ωB97X-D3(BJ) run on bimolecular gas-phase insertion step SiH2 + MoOCl4 → MoO(SiH2Cl)Cl3 (remark: a species has a lower, rearranged form) finished: reaction entropy change ΔS at 298 K and a pressure of 1 bar = -150.1 J/(mol K), zero-point energy correction to the reaction enthalpy = 18.0 kJ mol⁻¹
ωB97X-D3(BJ) run on gas-phase reaction Si(CH3)3(OCH3) + Si(OH)2(OSiH3)2 → Si(CH3)3(OSi(OH)(OSiH3)2) + CH3OH, second reactant: a molecular model of a geminal silanol; surface modeled: silica finished: reaction entropy change ΔS at 298 K and a pressure of 1 bar = -17.5 J/(mol K), zero-point energy correction to the reaction enthalpy = 0.6 kJ mol⁻¹
ωB97X-D3(BJ) run on the gas-phase silylation Ir(CH2CHCHCH2)Cp + SiH4 → Ir(CH2CHCHCH2)(SiH3) + CpH finished: reaction entropy change ΔS at 298 K and a pressure of 1 bar = 57.4 J/(mol K), zero-point energy correction to the reaction enthalpy = -0.8 kJ mol⁻¹
ωB97X-D3(BJ) run on reaction of CuCl with HI to form CuI and HCl in the gas phase finished: reaction entropy change ΔS at 298 K and a pressure of 1 bar = -1.4 J/(mol K), zero-point energy correction to the reaction enthalpy = 2.8 kJ mol⁻¹
ωB97X-D3(BJ) run on reaction of SiH2I2 with N2H4 to form SiHI2NHNH2 and H2 in the gas phase finished: reaction entropy change ΔS at 298 K and a pressure of 1 bar = -35.6 J/(mol K), zero-point energy correction to the reaction enthalpy = -20.6 kJ mol⁻¹
ωB97X-D3(BJ) run on the gas-phase reaction NH3 + Si(O)(OSiH3)2 → Si(OH)(NH2)(OSiH3)2, second reactant: a molecular model of a silanone, which is an Si=O; surface modeled: silica finished: reaction entropy change ΔS at 298 K and a pressure of 1 bar = -140.5 J/(mol K), zero-point energy correction to the reaction enthalpy = 7.9 kJ mol⁻¹
ωB97X-D3(BJ) run on gas-phase reaction Ru(C2H5)Cp(CO)2 + Si(O)(OSiH3)3 → Ru(C2H4)Cp(CO)2 + Si(OH)(OSiH3)3, second reactant: a molecular model of a non-bridging oxygen, which is an Si-O radical; surface modeled: silica finished: reaction entropy change ΔS at 298 K and a pressure of 1 bar = 3.2 J/(mol K), zero-point energy correction to the reaction enthalpy = -7.8 kJ mol⁻¹
ωB97X-D3(BJ) run on gas-phase reaction MoOCl4 + Si(OH)(OSiH3)3 → Mo(OSi(OSiH3)3)(OH)Cl4, second reactant: a molecular model of a lone silanol; surface modeled: silica finished: reaction entropy change ΔS at 298 K and a pressure of 1 bar = -210.3 J/(mol K), zero-point energy correction to the reaction enthalpy = 5.8 kJ mol⁻¹
ωB97X-D3(BJ) run on gas-phase silyl group transfer between Ga(C2H5)3 and SiH4 producing Ga(C2H5)2(SiH3) and C2H6 finished: reaction entropy change ΔS at 298 K and a pressure of 1 bar = 21.3 J/(mol K), zero-point energy correction to the reaction enthalpy = 8.9 kJ mol⁻¹
ωB97X-D3(BJ) run on gas-phase reaction CoCp2 + SiH(NH2)3 → CoHCp + Si(NH2)3(cyclo[CHCHCHCHCH]), second reactant: a molecular model of a hydride on nitride; surface modeled: silicon nitride finished: reaction entropy change ΔS at 298 K and a pressure of 1 bar = 41.5 J/(mol K), zero-point energy correction to the reaction enthalpy = -7.2 kJ mol⁻¹
ωB97X-D3(BJ) run on metathesis reaction RuOF4 + BH3 → RuH(O)F3 + BH2F in the gas phase (remark: a species has a lower, rearranged form) finished: reaction entropy change ΔS at 298 K and a pressure of 1 bar = 29.8 J/(mol K), zero-point energy correction to the reaction enthalpy = 5.1 kJ mol⁻¹
ωB97X-D3(BJ) run on gas-phase silylation Mo(CH2CHCH2)Cp(CO)2 + SiH4 → Mo(SiH3)Cp(CO)2 + CH3CHCH2 finished: reaction entropy change ΔS at 298 K and a pressure of 1 bar = 52.5 J/(mol K), zero-point energy correction to the reaction enthalpy = 3.4 kJ mol⁻¹